crystal; symmetry; method; formation energy per atom [eV per atom]
Cu2O11V4; C2/m, #12; r2SCAN+U+rVV10; -1.95
AcN3W; R3c, #161; r2SCAN+rVV10; -1.28